compound  space group  functional  remark  bulk modulus B [GPa]  lab value
Mg4ZnSe5  R3m, rhombohedral  PBEsol  -  50  -
SrNiGeN  P4/nmm  SevenNet-0 (machine-learned potential)  -  72  -
Rb2ZnSnTe4  I-42m, tetragonal  PBEsol  -  19  -
NbTiMo2Si4  Pm, monoclinic  PET-MAD-S 1.6 (machine-learned potential)  doubtful: it relaxed to a cell whose proportions differ from the given one's by over 8%  189  -
Au2HgSnTe4  I-42m, tetragonal  PBEsol  -  51  -
ScPt2In  P4/mmm, tetragonal  SOGGA  -  166  -
Li4TeSeS4  C2/m  PBEsol  -  42  -
Zr3N4  C2/m  r2SCAN  -  194  Zr3N4 (cubic, I-43d): bulk modulus 224 GPa
La2RuPtSi6  Amm2  PET-OMat-S (machine-learned potential)  -  113  -
CuPd2In3  P-3m1, trigonal  HSE12s  -  112  -
SrPtAs2  P2/m, monoclinic  HSE06  -  63  -
CsLi2Sb  R-3m  MACE-MPA-0+D3(BJ) (machine-learned potential)  -  21  -